At the HSE06 level, neutral O_i in tetragonal Ba2CuO2F2 (space group I4/mmm) (35-site supercell, all Δμ = 0 relative to the elemental phases) (remark: doubtful: it includes the strain energy of another functional's geometry) shows a formation energy of 1.05 eV. According to r2SCAN+SOC, neutral Zn_Pt in hexagonal BaPtZn (space group P63/mmc) (36-site supercell, all Δμ = 0 relative to the elemental phases) (remark: doubtful: it includes the strain energy of another functional's geometry) has a formation energy of 1.62 eV. According to rVV10, a neutral S vacancy (site 2 of 5) in Hf2Zr2S5Se3 (space group P3m1) (36-atom cell, from the pure elements) (remark: doubtful) has a formation energy of 4.03 eV. According to r2SCAN+rVV10+SOC, neutral Ba_i in cubic Ba2TiNbO6 (space group Fm-3m) (30-site supercell, all Δμ = 0 relative to the elemental phases) has a formation energy of 10.88 eV. According to HSE06, a neutral Zn vacancy (site 1 of 2) in MgCd2ZnO4 (space group Cm) (32-atom cell, from the pure elements) (remark: doubtful: it includes the strain energy of another functional's geometry) has a formation energy of 6.65 eV. According to SevenNet-0 (machine-learned potential), neutral V_Fe (site 2 of 2) in orthorhombic HfFe6Ga6 (space group Immm) (26-site supercell, all Δμ = 0 relative to the elemental phases) has a formation energy of 1.03 eV. At the r2SCAN level, neutral Li_Cd in tetragonal RbLiCdS2 (space group I-4m2) (25-site supercell, all Δμ = 0 relative to the elemental phases) shows a formation energy of 0.38 eV. At the BEEF-vdW level, neutral V_S (site 2 of 2) in triclinic ZnGa2S2Te2 (space group P1) (35-site supercell, all Δμ = 0 relative to the elemental phases) (remark: doubtful: it includes the strain energy of another functional's geometry) shows a formation energy of 2.30 eV. According to LDA, neutral V_Pt (site 6 of 8) in monoclinic Fe5Co3Pt8 (space group Pm) (32-site supercell, all Δμ = 0 relative to the elemental phases) (remark: doubtful: it includes the strain energy of another functional's geometry) has a formation energy of 2.95 eV. At the HSE06 level, neutral V_Ni (site 2 of 4) in rhombohedral ScNi8Au3 (space group R3m) (36-site supercell, all Δμ = 0 relative to the elemental phases) (remark: doubtful: it includes the strain energy of another functional's geometry) shows a formation energy of 0.77 eV. According to vdW-DF3-opt1, neutral V_Pb in rhombohedral Pb2CdSnSe4 (space group R-3m) (32-site supercell, all Δμ = 0 relative to the elemental phases) (remark: doubtful: it includes the strain energy of another functional's geometry) has a formation energy of 1.84 eV. At the r2SCAN level, a neutral Au-on-Sc antisite in ScPdAuAg (space group I-4m2) (32-atom cell, from the pure elements) shows a formation energy of 2.01 eV. At the rVV10 level, neutral Br_La in trigonal La2GeBr2 (space group P-3m1) (35-site supercell, all Δμ = 0 relative to the elemental phases) shows a formation energy of 2.44 eV. At the r2SCAN level, neutral Ag_i in rhombohedral Ag3TaSSe3 (space group R3m) (32-site supercell, all Δμ = 0 relative to the elemental phases) shows a formation energy of 1.60 eV. According to HSE06, a neutral F interstitial in ZrSSe (space group Pnma) (24-atom cell, from the pure elements) (remark: doubtful: it includes the strain energy of another functional's geometry) has a formation energy of -1.94 eV. According to PBEsol, neutral V_Sc (8-fold site) in monoclinic Sc4BiAs2 (space group P21/m) (28-site supercell, all Δμ = 0 relative to the elemental phases) has a formation energy of 2.19 eV.